DFT results

Formula & Symmetry & experiment & Functional & Remark & net magnetization [Bohr magnetons per atom] \\
\hline
alpha-Sr & - & - & B3LYP & - & 0.0 \\
D022 VAl3 & I4/mmm & - & r2SCAN+rVV10 & - & 0.0 \\
Bi2Fe4O9 & Pbam & - & r2SCAN+U & in its own antiferromagnetic order & 0.0 \\
orthorhombic LuFeO$_3$ & - & saturation moment per atom 0.0108 μB (orthoferrite, in a saturating field, weak ferromagnetic moment of canted antiferromagnet) & HSEsol & in its own antiferromagnetic order & 0.0 \\